First-principles data

- quartz (SiO₂) in P3₂21, Fe at an interstitial site (Feᵢ), M_tot = 4 μ_B at q = 0, M_tot = 3 μ_B at q = -1: HSE06 (remark: such values missed their lab check) E_rel (q = 0, from the q = -1 geometry) 1.49 eV, E_rel (q = -1, from the q = 0 geometry) 1.14 eV
- monoclinic HfO₂ in P2₁/c, vacant O site paired with a substitutional In impurity at the Hf site (Va_O–In_Hf), at the O site with 3 Hf neighbors (average distance 2.08 Å), spin moment 0 μB in the -1 charge state and 1 μB in the -2 charge state: HISS (remark: such values missed their lab check) E_rel (q = -1, from the q = -2 geometry) 0.95 eV, SHR in charge state -1, from the geometry of charge state -2 24, ħΩ (charge -1, -1/-2 configuration coordinate) 32 meV, E_rel (q = -2, from the q = -1 geometry) 0.85 eV, SHR in charge state -2, from the geometry of charge state -1 22, ħΩ (charge -2, -1/-2 configuration coordinate) 31 meV
- beta-Si3N4 in P63/m, vacancy of N next to a vacancy of Si, on the N site with 3 Si neighbours at a mean 1.73 Å, net spin 2 μB at charge +1 and 1 μB at charge 0: HISS (remark: such values missed their lab check) E_rel (q = +1, from the q = 0 geometry) 0.98 eV, SHR in charge state +1, from the geometry of charge state 0 14, ħΩ (charge +1, +1/0 configuration coordinate) 60 meV, E_rel (q = 0, from the q = +1 geometry) 1.04 eV, SHR in charge state 0, from the geometry of charge state +1 16, ħΩ (charge 0, +1/0 configuration coordinate) 60 meV
- baddeleyite (ZrO₂), substitutional Re impurity at the Zr site (Re_Zr), M_tot = 1 μ_B at q = -4, M_tot = 0 μ_B at q = -5: DD-r2SCAN (remark: one charge is never the lowest (negative U); such values missed their lab check) E_rel (q = -4, from the q = -5 geometry) 0.79 eV, SHR in charge state -4, from the geometry of charge state -5 18, ħΩ (charge -4, -4/-5 configuration coordinate) 34 meV, E_rel (q = -5, from the q = -4 geometry) 0.74 eV, SHR in charge state -5, from the geometry of charge state -4 17, ħΩ (charge -5, -4/-5 configuration coordinate) 34 meV
- 4H-SiC in P63mc, S on Si's site, on the quasi-cubic site of Si, net spin 0 μB at charge 0 and 1 μB at charge -1, in a metastable form at charge 0: r²SCAN (remark: such values missed their lab check) E_rel (q = 0, from the q = -1 geometry) 0.47 eV, SHR in charge state 0, from the geometry of charge state -1 6.1, ħΩ (charge 0, 0/-1 configuration coordinate) 72 meV, ħΩ (charge -1, 0/-1 configuration coordinate) 64 meV, FWHM at 0 K of the luminescence from hole capture by a centre of charge -1 0.43 eV
- alpha-GaN, substitutional Os impurity at the Ga site (Os_Ga), M_tot = 0 μ_B at q = +1, M_tot = 1 μ_B at q = 0: HISS (remark: such values missed their lab check) E_rel (q = +1, from the q = 0 geometry) 0.73 eV, SHR in charge state +1, from the geometry of charge state 0 18, ħΩ (charge +1, +1/0 configuration coordinate) 36 meV, E_rel (q = 0, from the q = +1 geometry) 0.69 eV, SHR in charge state 0, from the geometry of charge state +1 17, ħΩ (charge 0, +1/0 configuration coordinate) 35 meV
- Si-I, Ti at an interstitial site (Tiᵢ), M_tot = 2 μ_B at q = +2, M_tot = 3 μ_B at q = +1: HISS (remark: this level is far from its measurements; such values missed their lab check) E_rel (q = +2, from the q = +1 geometry) 0.06 eV, SHR in charge state +2, from the geometry of charge state +1 2.3, ħΩ (charge +2, +2/+1 configuration coordinate) 28 meV, E_rel (q = +1, from the q = +2 geometry) 0.06 eV, SHR in charge state +1, from the geometry of charge state +2 2.2, ħΩ (charge +1, +2/+1 configuration coordinate) 29 meV
- monoclinic InGaZnO₄ in P2/m, substitutional P impurity at the O site (P_O), ordered-cation model, O site with local environment Ga×2, Zn×2, mean 2.03 Å, N↑ − N↓ equivalent to 1 μB at q = +2 and 0 μB at q = +1: HSE06 (remark: one charge is never the lowest (negative U); such values missed their lab check) E_rel (q = +2, from the q = +1 geometry) 0.93 eV, SHR in charge state +2, from the geometry of charge state +1 32, ħΩ (charge +2, +2/+1 configuration coordinate) 24 meV, E_rel (q = +1, from the q = +2 geometry) 1.02 eV, SHR in charge state +1, from the geometry of charge state +2 34, ħΩ (charge +1, +2/+1 configuration coordinate) 25 meV